## B4N3P in Amm2
vdW-DF2 results
calculated band gap: 1.38 eV

## ordered GaTe0.25Se0.5S0.25 in P3m1, (0001) plane strained biaxially by -1.5%
PBE+D3(BJ) results
calculated band gap: 0.59 eV

## α-quartz SiO2 in P3221
HSEsol results
calculated band gap: 7.57 eV
experimental value: band gap 8.9 eV (hexagonal, direct)

## ordered AlP0.5As0.5 in R3m, +1.5% [0001] uniaxial strain
PBE+D3(BJ) results
calculated band gap: 1.36 eV

## GeSi2O6 in C222, -1.5% [001] uniaxial strain
HSE06@PBE results
calculated band gap: 6.75 eV

## GeBiSbS4 in I-4m2
MS2 results
calculated band gap: 0.00 eV

## YPS4 in I-4
HSE03 results
calculated band gap: 2.59 eV

## SrCeO3 in P3m1
PW91 results
calculated band gap: 1.90 eV